compound; functional; remark; Gibbs energy of reaction at 700 K and 1 bar [kJ/mol]
the gas-phase reaction Zr(NiPr2)(OMe)3 → ZrH(OMe)3 + iPrN=CMe2; ωB97M-V//PBE0-D3(BJ); not checked against measurements; 27